DFT-r2SCAN gives an H atom (neighbours Ga at 1.53 Å (which has 3 O); nearest O at 2.73 and 2.89 Å; H at 2.00 Å) at an O vacancy holding two H (charge 0; as two H on metals; the missing O was bonded to 1 In, 1 Ga and 1 Zn; nearest metals Ga at 2.0 Å, Zn at 2.2 Å, In at 2.2 Å, Ga at 3.0 Å and Zn at 3.7 Å) in InGaZnO4 in a low-density amorphous state at 4.75 g/cm³ (remark: such values missed their lab check, which had only other elements; a learned potential made the glass) a C_Q (e²qQ/h) of ²H of 0.083 MHz and an EFG tensor asymmetry of 0.02.
LAK on r²SCAN geometries gives an H atom (neighbours Ga at 1.59 Å (which has 4 O); nearest O at 2.44 and 2.46 Å) at interstitial H (charge -1; as H on metal; nearest metals Ga at 1.6 Å, Ga at 2.4 Å, Zn at 2.4 Å, Zn at 2.9 Å and In at 3.2 Å) in amorphous 5:1:6 indium-gallium-zinc oxide (remark: such values missed their lab check, which had only other elements; a learned potential made the glass; usually not the lowest form at this charge) a C_Q (e²qQ/h) of ²H of 0.067 MHz and an EFG tensor asymmetry of 0.06.
HSE06 on r²SCAN geometries predicts that an H atom (of a hydroxyl; nearest O at 0.987 and 1.78 Å; its O has Zn at 1.97 Å (which has 4 O), In at 2.23 Å (6 O), In at 2.30 Å (5 O)) at interstitial H (charge -1; as a hydroxyl; nearest metals Zn at 2.5 Å, Ga at 2.8 Å, In at 2.8 Å, In at 3.0 Å and In at 3.0 Å) in amorphous 2:1:1 indium-gallium-zinc oxide (remark: such values missed their lab check, which had only other elements; a learned potential made the glass; it may ionize in a larger cell; metals trap two of the electrons, and in HSE06 such forms are almost never as stable as charge +1) has a C_Q (e²qQ/h) of ²H of 0.229 MHz and an EFG tensor asymmetry of 0.01.
LAK on r²SCAN geometries gives an H atom (of a hydroxyl; nearest O at 0.977 and 1.99 Å; its O has Ga at 1.97 Å (which has 4 O), Zn at 1.97 Å (4 O), In at 2.33 Å (6 O)) at interstitial H (charge -1; as a hydroxyl; nearest metals Ga at 2.4 Å, Zn at 2.5 Å, Ga at 2.8 Å, Ga at 2.9 Å and In at 3.0 Å) in amorphous In-Ga-Zn oxide (In:Ga:Zn = 4:2:3) (remark: such values missed their lab check, which had only other elements; a learned potential made the glass; it may ionize in a larger cell; metals trap two of the electrons, and in HSE06 such forms are almost never as stable as charge +1; includes a lasting rearrangement of the glass) a C_Q (e²qQ/h) of ²H of 0.259 MHz and an EFG tensor asymmetry of 0.07.
DFT-r2SCAN gives an H atom (neighbours Zn at 1.67 Å (which has 3 O), Zn at 1.74 Å (4 O); nearest O at 2.59 and 2.69 Å) at interstitial H (charge -1; as H on metal; nearest metals Zn at 1.7 Å, Zn at 1.7 Å, In at 2.8 Å, Ga at 3.0 Å and Zn at 3.4 Å) in amorphous 1:1:4 indium-gallium-zinc oxide (remark: such values missed their lab check, which had only other elements; a learned potential made the glass; usually not the lowest form at this charge) a C_Q (e²qQ/h) of ²H of 0.051 MHz and an EFG tensor asymmetry of 0.41.
DFT-r2SCAN predicts that an H atom (of a hydroxyl; nearest O at 0.969 and 1.99 Å; its O has Ga at 1.96 Å (which has 5 O), Ga at 1.98 Å (5 O)) at interstitial H (charge -1; as a hydroxyl; nearest metals Ga at 2.3 Å, Ga at 2.4 Å, Ga at 2.4 Å, Ga at 2.9 Å and Ga at 3.0 Å) in amorphous Ga-Zn oxide (Ga:Zn = 5:1) (remark: such values missed their lab check, which had only other elements; a learned potential made the glass; metals trap two of the electrons, and in HSE06 such forms are almost never as stable as charge +1) has a C_Q (e²qQ/h) of ²H of 0.279 MHz and an EFG tensor asymmetry of 0.04.
LAK on r²SCAN geometries predicts that an H atom (neighbours In at 1.85 Å (which has 5 O), In at 1.93 Å (4 O); nearest O at 2.67 and 2.91 Å) at an O vacancy holding one H (charge -1; as H on metal; the missing O was bonded to 4 In; nearest metals In at 1.9 Å, In at 2.0 Å, In at 2.3 Å, In at 2.3 Å and Ga at 3.5 Å) in amorphous 3:1:2 indium-gallium-zinc oxide (remark: such values missed their lab check, which had only other elements; a learned potential made the glass; metals trap two of the electrons, and in HSE06 such forms are almost never as stable as charge +1) has a C_Q (e²qQ/h) of ²H of 0.066 MHz and an EFG tensor asymmetry of 0.12.
HSE06 on r²SCAN geometries predicts that an H atom (neighbours Ga at 1.62 Å (which has 3 O), Ga at 1.78 Å (4 O); nearest O at 2.48 and 2.50 Å) at an O vacancy holding one H (charge -1; as H on metal; the missing O was bonded to 2 Ga and 1 Zn; nearest metals In at 1.8 Å, Zn at 2.1 Å, Ga at 2.7 Å, In at 3.0 Å and Ga at 3.1 Å) in amorphous In-Ga-Zn oxide (In:Ga:Zn = 1:1:2) (remark: such values missed their lab check, which had only other elements; a learned potential made the glass; it may ionize in a larger cell; metals trap two of the electrons, and in HSE06 such forms are almost never as stable as charge +1) has a C_Q (e²qQ/h) of ²H of 0.084 MHz and an EFG tensor asymmetry of 0.22.
DFT-r2SCAN gives an H atom (neighbours Zn at 1.70 Å (which has 3 O), Zn at 1.87 Å (4 O); nearest O at 2.67 and 2.73 Å) at an O vacancy holding two H (charge 0; as two H on metals; the missing O was bonded to 1 In and 3 Zn; nearest metals Zn at 1.9 Å, Zn at 2.1 Å, In at 2.1 Å, Zn at 2.8 Å and Zn at 3.3 Å) in amorphous 3:1:1 indium-gallium-zinc oxide (remark: such values missed their lab check, which had only other elements; a learned potential made the glass) a C_Q (e²qQ/h) of ²H of 0.059 MHz and an EFG tensor asymmetry of 0.16.